{"formula": "bare wurtzite ZnO(10-10)", "case": "recoil ejection of Zn from the surface, kick 50° from the outward normal at a random open azimuth to the Zn atom, which has 3 Zn-O bonds to the surface and lies 0.34 Å below the highest atom, 1.34 nm² cell at 0 K", "xc": "r²SCAN molecular dynamics", "remark": "not checked against measurements; may be off, as the trajectory didn't conserve energy well; it probably has to squeeze past another atom", "critical recoil energy [eV]": 10.5, "recoil threshold energy normalised by the frozen-atom removal energy": 1.63}
{"formula": "hexagonal GaN", "case": "calcium-hydrogen pair (Ca_Ga–H_i), charge +1, spin 1/2, about C1 symmetry, nucleus: Ga with 4 N at 1.91 to 1.98 Å, 1.98 Å from the atom with the most spin", "xc": "PBEsol on HSE06 geometries", "C_Q(⁶⁹Ga) [MHz]": 14.6, "N↑ − N↓ in the atom's Voronoi cell [electrons]": 0.000}
{"formula": "bcc Mo Σ9 (221)[1-10] symmetrical tilt grain boundary containing Ni", "case": "substitutional solute on the Mo site, 3.36 atoms nm⁻²", "xc": "r²SCAN + Landauer transport", "remark": "this method missed its lab check on pure metals' clean boundaries; may not be converged", "solute-induced increase in specific grain boundary resistance [fΩ m²]": 0.058, "resistance-area product [fΩ m²]": 0.952, "1 − T̄ (T̄ = mean electron transmission probability) [%]": 53.3, "conductance per area from the Landauer formula [×10¹⁵ S/m²]": 0.5596}
{"formula": "hexagonal La2O3", "case": "titanium substitutional on lanthanum, net magnetization 0 μB (q = +1), 1 μB (q = 0)", "xc": "DFT-r2SCAN", "remark": "such values missed their lab check", "lattice relaxation energy in charge state +1, starting from the relaxed structure of charge state 0 [eV]": 1.28, "S (q = +1, from the q = 0 geometry)": 30, "effective harmonic phonon energy of the q = +1 potential energy curve in the +1/0 configuration coordinate diagram [meV]": 39, "effective harmonic phonon energy of the q = 0 potential energy curve in the +1/0 configuration coordinate diagram [meV]": 33}
{"formula": "the reaction Rh(acac)(cod)* → Rh(cod)* + acac* on Rh(111) precovered with 5.7 CO per nm²", "case": "1.57 nm² cell, acac: acetylacetonate, cod: 1,5-cyclooctadiene", "xc": "r²SCAN+rVV10//rev-vdW-DF2", "remark": "the same calculation in rev-vdW-DF2 missed its lab check on clean surfaces' barriers; DFT didn't follow the whole path; the slab's lower magnetic state isn't used", "activation barrier relative to the adsorbed reactant [eV]": 0.59, "energy of the activated complex relative to the reactant in the gas phase [eV]": -3.16}
{"formula": "amorphous In-Ga-O with In:Ga = 1:1", "case": "O atom (neighbours Ga at 2.01 Å (which has 5 O), In at 2.12 Å (5 O), In at 2.16 Å (5 O), In at 2.32 Å (5 O); 2.4 Å from the defect) at an O vacancy (charge +2; the missing O was bonded to 1 In and 2 Ga; nearest metals Ga at 1.9 Å, Ga at 2.1 Å, In at 2.4 Å, In at 3.4 Å and In at 3.6 Å), convolved with a 1 eV broadening function, energies calibrated on the observed peak of ZnO", "xc": "r²SCAN with a full core hole", "remark": "not checked against measurements; a learned potential made the glass", "cross section at the 1st of 3 maxima in the O K-edge NEXAFS spectrum [Mb]": 1.37, "σ_abs at O K-edge peak 2 of 3 [Mb]": 0.86, "O K-edge XAS peak height (absolute cross section, 3rd of 3 peaks) [Mb]": 0.43}
{"formula": "ZnSe (F-43m) with I on 6.25% of the Se sites (1.4×10²¹ cm⁻³)", "case": "periodic array of neutral dopants, at the undoped r2SCAN lattice, no spin-orbit coupling", "xc": "HSE06 on r²SCAN geometries", "remark": "this method missed its lab check; the sampled k-points may miss some valleys", "height of the Fermi level above the valence band top [eV]": 3.764, "blue shift of the absorption edge [eV]": 1.535, "m*_e,opt [m0]": 0.387, "unscreened plasma frequency [eV]": 2.21}
{"formula": "hafnium oxide HfO2", "sg": "Pca2_1", "case": "titanium-hydrogen pair (Ti_Hf–H_i), charge -2, spin 1/2, about C1 symmetry, nucleus: Hf with 7 O at 2.02 to 2.30 Å, 3.72 Å from the atom with the most spin", "xc": "PBEsol on HSE06 geometries", "remark": "hardly checked against measurements for such a metal; the electron may be partly the host's own; the isotropic part lacks core polarization", "isotropic hyperfine coupling constant of ¹⁷⁷Hf [MHz]": 5.41, "dipolar ¹⁷⁷Hf hyperfine coupling constant T (A∥ = a_iso + 2T) [MHz]": 0.19}
{"formula": "reaction Ru(CH2CHCHCH2)(PhEt)* → Ru(CH2CHCCH2)(PhEt)* + H* on Ru(10-15) precovered with 5.9 NH per nm²", "case": "1.69 nm² cell, PhEt: ethylbenzene", "xc": "r²SCAN+rVV10//rev-vdW-DF2", "remark": "the same calculation in rev-vdW-DF2 missed its lab check on clean surfaces' barriers; the layer rearranges into a higher form than its reference, and a lower one may exist; the search may have missed a lower arrangement of the layer; it binds differently on the clean surface", "transition-state energy relative to that on the clean surface, both referenced to the gas phase [eV]": 2.90}
{"formula": "amorphous Ga-Zn-O with Ga:Zn = 1:1", "case": "O atom (bonded to 2 Ga and 1 Zn at 1.81 to 1.93 Å), no defects, quench #7", "xc": "r²SCAN with semicore states", "remark": "such values missed their lab check; a learned potential made the glass", "¹⁷O QCC (C_Q) [MHz]": 5.12}
{"formula": "zinc-blende BN", "case": "magnesium-magnesium pair (Mg_B–Mg_B), charge 0, spin 1, about C2v symmetry, nucleus: B with 4 N at 1.50 to 1.63 Å, 3.44 Å from the atom with the most spin, mean of 2 alike", "xc": "PBEsol on HSE06 geometries", "remark": "probably depends on the cell's size; a mean over unlike nuclei or directions", "isotropic hyperfine parameter a for ¹¹B [MHz]": -2.96, "axial part b of the boron-11 hyperfine tensor (where A∥ = a + 2b) [MHz]": 0.34, "e²qQ/h for ¹¹B [MHz]": -0.65, "N↑ − N↓ in the atom's Voronoi cell [electrons]": 0.002}
{"formula": "SiO2 on the (001) surface of Si0.75Ge0.25 constrained in plane to the silicon lattice", "case": "interstitial H (charge +1; 6.8 Å into the Si0.75Ge0.25 from the interface; nearest its centre are H at 0.0 Å, Si at 1.6 Å and Ge at 1.7 Å) in a stack", "xc": "PBEsol on HSE06 geometries", "remark": "atoms' shifts narrowly missed their lab check; one small model of the interface; the alloy is an ordered stand-in", "initial-state ΔBE(Si 2p) due to the defect (single atom, higher ΔBE of 2 site types 3.2 Å from defect center) [eV]": 0.41, "initial-state ΔBE(Si 2p) due to the defect (avg. of 4 atoms, 3.9 Å from defect center) [eV]": 0.31, "initial-state Si 2p BE with the defect minus that without it, for one atom 4.0 Å from the defect center [eV]": 0.29, "initial-state ΔBE(Ge 2p) due to the defect (avg. of 2 atoms, 4.1 Å from defect center) [eV]": 0.28, "initial-state Si 2p BE with the defect minus that without it, for one atom 4.1 Å from the defect center [eV]": 0.30}
{"formula": "amorphous Ga-Zn-O with Ga:Zn = 5:1", "case": "O atom (bonded to 3 Ga and 1 Zn at 1.96 to 2.08 Å), no defects, quench #3", "xc": "r²SCAN with semicore states", "remark": "such values missed their lab check; a learned potential made the glass", "¹⁷O QCC (C_Q) [MHz]": 1.89}
{"formula": "interstitial W in amorphous Ru46W28N26", "case": "relaxed from the largest voids, site-averaged", "xc": "DFT-r2SCAN", "remark": "not checked against measurements; a learned potential made the glass", "solution energy referenced to bulk W [eV]": 0.35}
{"formula": "an adlayer of MeCp on Al-terminated D023-ZrAl3(110)", "case": "2.45 nm² cell", "xc": "rev-vdW-DF2", "remark": "not checked against measurements", "adlayer formation energy per adsorbate at 2.9/nm², with gaseous CH4 and H2 as reference states [eV]": 5.50, "adlayer formation energy per adsorbate at 4.1/nm², with gaseous CH4 and H2 as reference states [eV]": 5.77, "adlayer formation energy per adsorbate at 4.5/nm², with gaseous CH4 and H2 as reference states [eV]": 6.01}
{"formula": "elementary step SiHCl3* → SiHCl2* + Cl* on the Cl-precovered (9.0 per nm²) Si-terminated CoSi2(111) surface", "case": "surface cell area 1.12 nm²", "xc": "harmonic transition-state theory on optB88-vdW//rev-vdW-DF2", "remark": "the same calculation in rev-vdW-DF2 missed its lab check on clean surfaces' barriers; the barrier may be too high, as the path starts above the reactants' lowest state; the saddle has no imaginary mode on a rigid slab; may include a further rebuilding of the surface; the saddle is mainly another motion than the bond's breaking", "log10(reaction probability per collision from the gas) at 300 °C, site blocking by the layer ignored": -33.8}
{"formula": "a-InGaZnO (In:Ga:Zn = 3:1:1)", "case": "O atom (bonded to 3 Ga; 3.03 Å from the defect) at an O vacancy holding one H (charge -1; as H on metal; the missing O was bonded to 2 In and 2 Zn; nearest metals Zn at 1.7 Å, Zn at 1.9 Å, In at 2.4 Å, Zn at 2.5 Å and Ga at 3.2 Å)", "xc": "DFT-r2SCAN", "remark": "not checked against measurements; a learned potential made the glass; it may ionize in a larger cell; metals trap two of the electrons, and in HSE06 such forms are almost never as stable as charge +1; includes a lasting rearrangement of the glass; without the cell's charged background, about 0.2 eV higher per unit of positive charge; with the core hole its sign may differ", "O 1s XPS binding energy shift (initial-state approximation) referenced to the mean of all O sites in the defect-free film [eV]": 0.76, "initial-state ΔBE(O 1s) vs. the same atom without the defect [eV]": 0.03}
{"formula": "Pd_Ni in the outermost plane of δ-Ni2Si(100) (Ni termination)", "case": "axis convention b < a < c", "xc": "rev-vdW-DF2", "Δz of Pd from the topmost clean-surface atoms (positive outward) [Å]": 0.25, "shift of Pd from its lattice site [Å]": 0.25, "closest palladium–silicon contact distance [Å]": 2.40, "closest palladium–nickel contact distance [Å]": 2.62, "net charge on palladium (Bader partitioning) [e]": -0.44, "maximum displacement of the host atoms [Å]": 0.06}
{"formula": "alpha-Al2O3", "case": "hafnium-zirconium pair (Hf_Al–Zr_Al), charge -1, spin 1/2, about C1 symmetry, nucleus: Hf with 6 O at 2.06 to 2.21 Å, part of the defect, 2.56 Å from the atom with the most spin", "xc": "r²SCAN on HSE06 geometries", "N↑ − N↓ in the atom's Voronoi cell [electrons]": 0.272}
{"formula": "borosilicate glass with four B to 15 Si (modelled as Si30B8O72)", "case": "reaction B-O + HCl → B-Cl + H-O of one molecule with one B-O bond, at one 1.37 Å bond picked for a low product, with the attacked B bonded to 3 O, and the leaving O to 2 B at an angle of 130° to the bond", "xc": "rev-vdW-DF2 on r²SCAN+rVV10 geometries", "remark": "barely checked against measurements; the glass is a bond-switching model; probably about 0.2 eV too low, to judge by coupled cluster on molecules", "saddle-point energy (isolated molecule + pristine glass taken as zero) [eV]": 0.53, "activation energy relative to the molecule's lowest-energy state next to the bond [eV]": 0.97}
{"formula": "clean Cu(100) single-crystal surface", "case": "ordered monolayer of C6H6O (R-OH → RO* + ½ H2, R = phenyl), 5.26 molecules per square nanometre, with 2 in the computational cell", "xc": "optB88-vdW on rev-vdW-DF2 geometries", "remark": "not checked against measurements; noisy by about 0.05 eV", "work function of the surface without the monolayer [eV]": 4.83}
{"formula": "Ni-Al compound Ni2Al3", "sg": "P-3m1", "case": "tantalum substitutional on nickel", "xc": "RPBE on r²SCAN geometries", "remark": "not checked against measurements; may not be converged with the cell's size", "Ta impurity formation energy, referenced to bulk Ta and bulk Ni [eV]": 3.71}
{"formula": "antimony replacing one ruthenium atom in the topmost atomic plane of the aluminum/ruthenium-terminated (110) surface of RuAl", "xc": "BEEF-vdW on rescaled rev-vdW-DF2 geometries", "remark": "the same calculation in rev-vdW-DF2 missed its lab check on pure metals", "reaction energy of Sb-for-Ru substitution by SbH3 gas, with 3/2 H2(g) and solid Ru as by-products [eV]": -2.05, "segregation energy relative to the equivalent site 4.2 Å below the surface (negative if this site is favored) [eV]": -2.48}
{"formula": "SiCl4 adsorbed on Si-terminated TaSi2(10-12) precovered with 6.5 I per nm²", "case": "surface cell area 1.53 nm²", "xc": "rev-vdW-DF2", "remark": "this method missed its lab check on clean surfaces; the surface itself rearranges; an adsorbed state may be short-lived; the search may have missed a lower arrangement of the layer", "energy of adsorption (negative = exothermic) [eV]": -0.42, "shift in adsorption energy vs. the clean surface (positive if weaker) [eV]": 0.00}
{"formula": "amorphous In-Zn oxide (In:Zn = 2:1)", "case": "Zn atom (bonded to 5 O; 3.20 Å from the defect) at interstitial H (charge -1; as a hydroxyl; nearest metals In at 2.5 Å, Zn at 2.5 Å, In at 2.6 Å, In at 2.7 Å and In at 3.0 Å)", "xc": "LAK on r²SCAN geometries", "remark": "such values missed their lab check; a learned potential made the glass; it may ionize in a larger cell; metals trap two of the electrons, and in HSE06 such forms are almost never as stable as charge +1", "⁶⁷Zn quadrupole coupling C_Q (eQV_zz/h) [MHz]": -21.5}
{"formula": "β-Si3N4 (0001) surface without adsorbates", "case": "Cl atom (in Cl4Si2; bonded to Si, and to Si of the surface; Cl-Si 2.41 Å, Cl-surface Si 2.15 Å; one of 2 alike) of reacted Si2Cl6 (split into Cl4Si2 (on N and Si) and 2 × Cl (on Si)), θ = 0.67 nm⁻²", "xc": "HSE06 ΔSCF on r²SCAN+rVV10 geometries", "remark": "not checked against measurements; the surface is metastable, as it has a lower form; other products may be lower", "Cl 2p3/2 core-electron binding energy shift (ΔCEBE) relative to Cl bound to Si in an isolated Si2Cl6 molecule [eV]": -0.92}
{"formula": "amorphous AlF3", "case": "ligand transfer F* + Sn(acac)2 → acac* + SnF(acac), which hands acac to a top Al atom (originally bonded to 5 F), 1.39 nm² cell", "xc": "ωB97M-V//r²SCAN+rVV10", "remark": "not checked against measurements; one site of one small amorphous model", "lowest bound-state energy found, referenced to the separated reactants [eV]": -3.05, "ΔE from the most strongly bound state found to the isolated products [eV]": 2.40}
{"formula": "amorphous In-Ga oxide (In:Ga = 1:5)", "case": "O atom (neighbours Ga at 1.85 Å (which has 4 O), Ga at 1.90 Å (4 O), Ga at 1.92 Å (5 O); 3.09 Å from the defect) at an O vacancy holding one H (charge -1; as H on metal; the missing O was bonded to 3 Ga; nearest metals Ga at 1.8 Å, Ga at 1.8 Å, Ga at 2.6 Å, Ga at 3.4 Å and Ga at 3.5 Å)", "xc": "HSE06 on r²SCAN geometries", "remark": "such values missed their lab check; a learned potential made the glass; metals trap two of the electrons, and in HSE06 such forms are almost never as stable as charge +1; includes a lasting rearrangement of the glass", "¹⁷O QCC (C_Q) [MHz]": -4.11, "η (EFG)": 0.77}
{"formula": "IrAl", "sg": "Pm-3m", "case": "free-standing 2.44 nm diameter [100] nanowire, 104 atoms per repeat, as Al52Ir52", "xc": "RPBE on rescaled r²SCAN geometries", "remark": "not checked against measurements", "excess energy with respect to bulk at 0 K [eV atom⁻¹]": 0.300, "excess energy normalized by the nominal surface area at 0 K [J m⁻²]": 2.13}
{"formula": "gas-phase protolysis ScCp3 + N2H4 → Sc(NH2NH)Cp2 + CpH", "xc": "PW6B95-D3(BJ)//ωB97X-D3(BJ)", "remark": "the same calculation in ωB97M-V missed its lab check on activation energies", "TS enthalpy at 298 K relative to separated reactants (singlet pathway, step 2 of 2) [kJ mol⁻¹]": 13.2}
{"formula": "a single Ir adatom on Zr(0001)", "xc": "DFT-PBEsol", "remark": "the same calculation in r2SCAN+rVV10 missed its lab check on metal adatoms; the adatom is metastable, as it's lower once it enters or rearranges the surface", "adatom binding energy relative to the free atom (negative = bound) [eV]": -9.080}
{"formula": "Al2SiO5 glass", "case": "reaction Al-O + HCl → Al-Cl + H-O of one molecule with one Al-O bond, one scissile bond of 1.92 Å selected for a low-lying transition state, with 5 O around the target Al and 3 Al around the leaving O, whose other bonds are at 124° and 127° to it", "xc": "transition-state theory on r²SCAN+rVV10", "remark": "not checked against measurements; a learned potential made the glass; the search is unsure in glasses with a metal; no tunnelling or back reaction", "log10 of the rate constant in s⁻¹ from the pre-reaction complex at 400 °C": 10.2, "log10 of the rate in s⁻¹, normalized per bond, at the equilibrium gas loading for 1 bar and 400 °C": 7.5, "log10 of the rate constant in s⁻¹ from the pre-reaction complex at 900 °C": 11.3, "log10 of the rate in s⁻¹, normalized per bond, at the equilibrium gas loading for 1 bar and 900 °C": 6.8}